Computed values

At the SevenNet-0 (machine-learned potential) level, CdHg3S3Se (space group R3m) shows a lowest optical-branch frequency at the BZ center (negative for an imaginary mode) of -127.9 1/cm. At the PET-OMat-S (machine-learned potential) level, FeNiLi<sub>2</sub> (space group P4mm, tetragonal) shows a lowest optical-branch frequency at the BZ center (negative for an imaginary mode) of 160.7 1/cm. According to DFT-PBEsol, Li<sub>4</sub>RuO<sub>4</sub> (space group I4/m, tetragonal) has a lowest optical-branch frequency at the BZ center (negative for an imaginary mode) of 181.5 1/cm. At the PET-OMat-S (machine-learned potential) level, In<sub>4</sub>NAsP<sub>2</sub> (space group P3m1, trigonal) shows a lowest optical-branch frequency at the BZ center (negative for an imaginary mode) of 37.52 1/cm. At the SevenNet-0 (machine-learned potential) level, Sr<sub>2</sub>IrO<sub>4</sub> (space group P2/m, monoclinic) shows a lowest optical-branch frequency at the BZ center (negative for an imaginary mode) of 54.38 1/cm. At the MACE-MPA-0 (machine-learned potential) level, CoCu<sub>2</sub>Al<sub>4</sub> (space group C2/m, monoclinic) shows a lowest optical-branch frequency at the BZ center (negative for an imaginary mode) of 79.78 1/cm. According to SevenNet-l3i5+D3(BJ) (machine-learned potential), Al2PbZrO6 (space group R3) has a lowest optical-branch frequency at the BZ center (negative for an imaginary mode) of 110.7 1/cm. According to MACE-MPA-0 (machine-learned potential), Ni<sub>5</sub>Pt<sub>3</sub> (space group I-4m2, tetragonal) has a lowest optical-branch frequency at the BZ center (negative for an imaginary mode) of 90.05 1/cm. According to PET-OMat-S (machine-learned potential), YCuSTe (space group P2<sub>1</sub>/c, monoclinic) has a lowest optical-branch frequency at the BZ center (negative for an imaginary mode) of 45.30 1/cm. According to MACE-MPA-0 (machine-learned potential), Sr<sub>2</sub>GeO<sub>2</sub>Te<sub>2</sub> (space group C2/m, monoclinic) has a lowest optical-branch frequency at the BZ center (negative for an imaginary mode) of -131.4 1/cm. According to DFT-PBEsol, Ti2Fe2Rh2SiAl (space group P-4m2) has a lowest optical-branch frequency at the BZ center (negative for an imaginary mode) of 143.8 1/cm. At the MACE-MPA-0 (machine-learned potential) level, Cs2PtCl4IBr (space group I4mm, #107) shows a lowest optical-branch frequency at the BZ center (negative for an imaginary mode) of 26.92 1/cm.